crystal  space group  theory  result
tetragonal K₂Ba₂MgHf₂O₅F₆  P4/nmm  r²SCAN+rVV10  m*_DOS,e 1.12 m_e; density of states effective mass of holes m_dh 2.58 m_e; minimum energy separation to the next conduction band for states near the CBM 0.00 eV; electron effective mass in the lightest direction 0.40 m_e; magnitude of the exchange splitting of the conduction band edge 0.00 eV; energy separation to the next conduction band at the CBM 0.00 eV
orthorhombic NbPd₃Te (001) surface  Pmmn  RPBE  adsorption energy of atomic hydrogen at the GGA-RPBE level -0.06 eV